Computed values

At the DFT-PBE level, a (100)-oriented monoclinic MoWSi4 surface (C2/m, monoclinic) (slab thickness = 3.9 Å) shows an average nearest-neighbor distance ⟨d_NN⟩ of 2.509 angstrom, a distance between the top and bottom atomic planes of the slab of 2.468 angstrom and a separation of the closest pair of atoms of 2.468 angstrom.
According to PET-OMAD-S (machine-learned potential), tetragonal InAg2N2I (I-4m2, tetragonal) (remark: without LO-TO splitting) has a maximum zone-center phonon frequency (no LO-TO splitting) of 474 cm-1.
At the HSE06@PBE level, a (001)-oriented diamond cubic silicon surface (Fd-3m, cubic) (16.3 Å thick hydrogen-passivated film) shows an ionization potential (IP) of 5.19 eV.
According to PBE+D3, the (11-20) surface of GeSi3C3Sn (P3m1) (8.4 Å film) has a calculated energy gap of 0.00 eV.
At the DFT-PBEsol level, Ca substituting for Sc in ScAlSb2 (R3m) (1 in 7) (remark: doubtful) shows a total spin moment m_s of the cell of 0.490 μB and a highest spin magnetic moment among all atomic sites of 0.069 μB.
At the SCAN level, B1 scandium monosulfide shows a near-Fermi-level density of states (DOS, window half-width ≈ 0.2 eV) of 0.486 states/eV per atom and an average electron speed at the Fermi level of 7.842 10⁵ m/s.
According to r2SCANh, InGa7Sb8 (Cm) (close pair) has a calculated maximum gap around the Fermi energy of 0.491 eV and a calculated E_gap (HOMO-LUMO) of 0.491 eV.
According to DFT-PBEsol, orthorhombic Sn3TiO8 (Cmmm, orthorhombic) has a lattice parameter along the a axis of 6.678 angstrom, a length of lattice vector b of 6.688 angstrom and a unit cell dimension c of 6.317 angstrom.
At the SevenNet-l3i5 (machine-learned potential) level, HfVPt5NiSi8 (Pm) shows a volume of 15.1 Å³ per atom.
According to DFT-r2SCAN, cubic MgLiAs (F-43m, cubic) has a lattice parameter along the a axis of 6.157 angstrom. In the lab, it shows a = 6.22 Å (MgAgAs type).
According to DFT-PBE, a (100)-oriented tetragonal NiLiP surface (P4/nmm, tetragonal) (slab thickness = 7.5 Å) has a calculated energy gap of 0.00 eV.
At the optB86b-vdW level, the (110) surface of SnWO4 (I41md) (9.5 Å film) shows a CBM depth below vacuum of 4.39 eV.
At the DFT (LDA) level, the (100) surface of NiZnGa4 (C2/m) (10.0 Å film) (remark: doubtful: it includes the strain energy of another functional's geometry) shows an E_surf of 1.03 J m⁻².
At the MACE-MPA-0 (machine-learned potential) level, monoclinic Pb8TeSSe6 (P2/m, monoclinic) shows an E_form of -0.54 eV atom⁻¹.
According to DFT (LDA), a (11-20)-oriented CuPt-ordered GaInSb2 surface (slab thickness = 8.9 Å) has a CBM depth below vacuum of 4.10 eV.
According to DFT-PBEsol, orthorhombic NiPtGeSi (Pmn21, orthorhombic) has a lattice parameter along the a axis of 3.542 angstrom, a length of lattice vector b of 5.425 angstrom, a unit cell dimension c of 5.873 angstrom, a density ρ of 10.43 g/cm³, an average nearest-neighbor distance ⟨d_NN⟩ of 2.365 angstrom and a separation of the closest pair of atoms of 2.328 angstrom.